Computed values

Task: estimate the r2SCAN meta-GGA result for an O atom (neighbours Ga at 1.82 Å (which has 4 O), Zn at 1.86 Å (3 O), Zn at 1.88 Å (3 O); 3.32 Å from the defect) at an O vacancy (charge 0; the missing O was bonded to 1 In, 1 Ga and 1 Zn; nearest metals In at 1.7 Å, Ga at 1.7 Å, Zn at 2.4 Å, Ga at 3.0 Å and Zn at 3.7 Å) in amorphous InGaZnO4 of low density (4.75 g/cm³) (remark: not checked against measurements; a learned potential made the glass; with the core hole its sign may differ).
Answer: ΔE<sub>B</sub>(O 1s, initial state) with respect to the pristine-film O average 0.10 eV and change in the atom's initial-state O 1s binding energy on introducing the defect 0.28 eV